crystal & symmetry & system & functional & remark & result \\
\hline
AgCuO2 & P63/mmc, hexagonal & Zn substitutional on Cu, 1/8 substitution & r2SCAN & - & density of states within about 0.4 eV of the Fermi level 0.281 states/eV per atom; spin polarisation near the Fermi level 28.28 %; net spin moment of the cell 13.95 μB; largest spin moment on one atom 0.977 μB \\
Cu3AsS4 & P-43m, cubic & Fe substitutional on As, 1/4 substitution & r2SCAN & - & density of states within about 0.4 eV of the Fermi level 0.438 states/eV per atom; spin polarisation near the Fermi level 10.87 %; net spin moment of the cell 3.351 μB; largest spin moment on one atom 3.430 μB \\
Hf4IrAs & P4/mcc & Ga substituting for As, 1 in 4 & PBEsol & - & density of states within about 0.4 eV of the Fermi level 0.907 states/eV per atom \\
Zr5C3Sn2 & P-1 & neutral Zr vacancy (site 2 of 3), 30-atom cell & HSE06 & - & density of states within about 0.4 eV of the Fermi level 0.279 states/eV per atom \\
Ca2La3Sn3 & P63/mcm, hexagonal & neutral La monovacancy, 32-atom host supercell & vdW-DF-cx & - & density of states within about 0.4 eV of the Fermi level 0.517 states/eV per atom \\
TiNb3C2N2 & R3m, rhombohedral & neutral N monovacancy (next to 3 Nb and 3 Ti), 32-atom host supercell & PBEsol & - & density of states within about 0.4 eV of the Fermi level 0.344 states/eV per atom \\
Ni3CuS8 & R-3, rhombohedral & Zn substitutional on Ni, 1/6 substitution & r²SCAN+rVV10 & doubtful: the cells may be in different spin or electronic states, so their differences needn't come from the stated change & density of states within about 0.4 eV of the Fermi level 0.271 states/eV per atom \\
MnP-type PdSi & - & As substitutional on Si, 1/16 substitution & HSE12s & - & density of states within about 0.4 eV of the Fermi level 0.237 states/eV per atom \\